Computed values

rev-vdW-DF2 gives the elementary step SiI3OH* + * → SiI3* + OH* on Si-terminated Mo3Si(110) (remark: this method missed its lab check; DFT didn't follow the whole path) an E_a from the adsorbed reactant of 1.16 eV and an E_TS − E(gas-phase reactant) of -1.19 eV.
rev-vdW-DF2 gives the decomposition of surface-bound H2 to 2 surface-bound hydrogen atoms on Mo(321) already carrying 7.2 C per nm² (1.11 nm² surface supercell) (remark: this method missed its lab check on clean surfaces' barriers; the surface itself rearranges) an E_a from the adsorbed reactant of 0.08 eV, a reverse activation energy relative to the separately adsorbed products of 0.81 eV and an E_TS − E(gas-phase reactant) of -0.42 eV.
rev-vdW-DF2 gives the reaction CHCHC* → C2H2* + C* on Si-terminated hexagonal MoSi2(10-11) (remark: this method missed its lab check; the saddle has no imaginary mode on a rigid slab; the barrier may be too low, as DFT didn't follow the whole path) an E_a from the adsorbed reactant of 1.75 eV.
RPBE//rev-vdW-DF2 predicts that the elementary step CO2* + * → CO* + O* on Rh(111) (remark: the reactant is unbound in this method, so this means little) has an E_a from the adsorbed reactant of 0.98 eV.
r2SCAN+rVV10//rev-vdW-DF2 predicts that the reaction SiH* → H* + Si* on Si-terminated TiSi(210) (axes b < c < a) (remark: the same calculation in rev-vdW-DF2 missed its lab check) has an E_a from the adsorbed reactant of 0.32 eV.
rev-vdW-DF2 predicts that CH3CH(CH2)CH3(ads) → CH3CH(CH)CH3(ads) + H(ads) on Al-terminated γ-TiAl(110) (remark: this method missed its lab check) has an E_a from the adsorbed reactant of 0.76 eV.
rev-vdW-DF2 predicts that the elementary step CH2NH* + * → CH2N* + H* on RuAl(100) with Al termination (remark: this method missed its lab check) has an E_a from the adsorbed reactant of 1.65 eV and an E_TS − E(gas-phase reactant) of -0.09 eV.
RPBE//rev-vdW-DF2 predicts that the reaction Mo((CH3)3CN)2(NH2)* → Mo((CH3)3CNH)((CH3)3CN)(NH)* on Mo/N-terminated β-Mo2N(001) (remark: the program warned about an electronic state) has an E_a from the adsorbed reactant of 1.27 eV.
optB88-vdW//rev-vdW-DF2 gives the reaction Ir(EtCp)(CO)* → Ir(CO)* + (EtCp)* on Ir(111) (remark: the same calculation in rev-vdW-DF2 missed its lab check) an E_a from the adsorbed reactant of 0.74 eV.
RPBE//rev-vdW-DF2 predicts that the reaction NO* → N* + O* on Si-terminated MnP-type RhSi(011) (axes b < a < c) has an E_a from the adsorbed reactant of 0.44 eV.
RPBE//rev-vdW-DF2 gives the elementary step Al(CH3)2ClF* + * → Al(CH3)2F* + Cl* on Al3Ta(110) with Al termination an E_a from the adsorbed reactant of 0.73 eV.
rev-vdW-DF2 gives the reaction cyclo[CH2CH2CH2CHCH2CH2CHCH]* → cod* + H* on Si-terminated IrSi(011) (axes b < a < c) (cod: 1,5-cyclooctadiene) (remark: this method missed its lab check) an E_a from the adsorbed reactant of 1.04 eV.
r2SCAN+rVV10//rev-vdW-DF2 gives the reaction CH4* → CH3* + H* on Co/Si-terminated CoSi2(110) (remark: the same calculation in rev-vdW-DF2 missed its lab check) an E_a from the adsorbed reactant of 0.97 eV and an E_TS − E(gas-phase reactant) of 0.78 eV.
optB88-vdW//rev-vdW-DF2 predicts that the reaction Ir(C2H4)2(Cp)* → Ir(C2H4)(Cp)* + C2H4* on Al/Ir-terminated IrAl(110) (remark: the same calculation in rev-vdW-DF2 missed its lab check; only an estimate, as no saddle converged) has an E_a from the adsorbed reactant of 2.03 eV and an E_TS − E(gas-phase reactant) of 1.31 eV.
optB88-vdW//rev-vdW-DF2 gives the elementary step Al(CH3)Cl2* + * → AlCl2* + CH3* on Al-terminated Al3Ti(110) (remark: the same calculation in rev-vdW-DF2 missed its lab check; the top lies below the separated reactants or products) an E_a from the adsorbed reactant of 0.36 eV and an E_TS − E(gas-phase reactant) of -1.40 eV.
rev-vdW-DF2 gives CH3OH* dissociation into CH3* and OH* on the Ni/Si-terminated NiSi(111) surface (remark: this method missed its lab check) an E_a from the adsorbed reactant of 0.87 eV and an E_TS − E(gas-phase reactant) of 0.02 eV.
optB88-vdW//rev-vdW-DF2 gives the elementary step AlH3Br* + * → AlH3* + Br* on W(110) (remark: the same calculation in rev-vdW-DF2 missed its lab check) an E_a from the adsorbed reactant of 0.53 eV.
r2SCAN+rVV10//rev-vdW-DF2 predicts that I–Si bond cleavage in SiI* to form I* and Si* on Ni-terminated δ-Ni2Si(100) (axis convention b < a < c) (remark: the same calculation in rev-vdW-DF2 missed its lab check; a bond is so stretched that an adsorbate may be little more than its pieces) has an E_a from the adsorbed reactant of 0.15 eV.
RPBE//rev-vdW-DF2 gives the reaction CH3NH* → CH3* + NH* on Si/Ti-terminated C54-TiSi2(131) (axes a < b < c) an E_a from the adsorbed reactant of 1.44 eV.
optB88-vdW//rev-vdW-DF2 gives Al(C2H5)Cl2* dissociation into AlCl2* and C2H5* on the Al/Rh-terminated RhAl(110) surface (remark: the same calculation in rev-vdW-DF2 missed its lab check) an E_a from the adsorbed reactant of 0.38 eV and an E_TS − E(gas-phase reactant) of -1.55 eV.
RPBE//rev-vdW-DF2 predicts that bond scission in Ta(NH2)Cl2* to give TaCl2* and NH2* on the N-terminated ε-TaN(10-11) slab has an E_a from the adsorbed reactant of 0.68 eV.
rev-vdW-DF2 predicts that the elementary step BHN(C(CH3)(NCH3))(CH3)* → BN(C(CH3)(NCH3))(CH3)* + H* on the (10-15) surface of ruthenium (remark: this method missed its lab check; a bond is so stretched that an adsorbate may be little more than its pieces) has an E_a from the adsorbed reactant of 0.01 eV.
RPBE//rev-vdW-DF2 gives the elementary step CHNH* + * → CNH* + H* on Mo5Si3(110) with Si termination (remark: the barrier may be too low, as DFT didn't follow the whole path; a much lower path may exist) an E_a from the adsorbed reactant of 1.04 eV.
RPBE//rev-vdW-DF2 gives the elementary step SiI3N(CH3)2* + * → N(CH3)2* + SiI3* on Si-terminated NbSi2(10-12) (remark: only an estimate, as no saddle converged; further bonds break past the saddle; the reactant is unbound in this method, so this means little) an E_a from the adsorbed reactant of 0.20 eV.
r2SCAN+rVV10//rev-vdW-DF2 gives the reaction CH3C(CH3)NCCH3* → CH3C(CH2)NCCH3* + H* on Al-terminated θ-CuAl2(001) (remark: the same calculation in rev-vdW-DF2 missed its lab check) an E_a from the adsorbed reactant of 1.19 eV.
r2SCAN+rVV10//rev-vdW-DF2 predicts that dissociation of adsorbed SiF2I2 into adsorbed SiFI2 and an adsorbed F atom on Si-terminated PtSi(011) (axes b < a < c) (remark: the same calculation in rev-vdW-DF2 missed its lab check; a lower path, on which other bonds change too, may exist; further bonds break past the saddle) has an E_a from the adsorbed reactant of 0.76 eV and an E_TS − E(gas-phase reactant) of 0.21 eV.
rev-vdW-DF2 gives the elementary step cyclo[CH2CH2CH2CH2CH2CH2]* → cyclo[CH2CH2CH2CH2CH2CH]* + H* on the Co(0001) surface (remark: this method missed its lab check) an E_a from the adsorbed reactant of 0.83 eV and an E_TS − E(gas-phase reactant) of 0.25 eV.
RPBE//rev-vdW-DF2 predicts that the elementary step CH3NHCH2CH2* + * → CH3NHCH2CH* + H* on Ni(111) has an E_a from the adsorbed reactant of 0.66 eV.
r2SCAN+rVV10//rev-vdW-DF2 gives the reaction CH3NCH(O)O* → CH3N* + HCOO* on Cu(111) (remark: the same calculation in rev-vdW-DF2 missed its lab check) an E_a from the adsorbed reactant of 0.44 eV.
optB88-vdW//rev-vdW-DF2 predicts that the reaction Sc(CH3CH(CH2)CH3)I2* → Sc(CH3C(CH2)CH3)I2* + H* on Al/Sc-terminated Al3Sc(111) (remark: the same calculation in rev-vdW-DF2 missed its lab check; the barrier may be too low, as DFT didn't follow the whole path) has an E_a from the adsorbed reactant of 0.64 eV.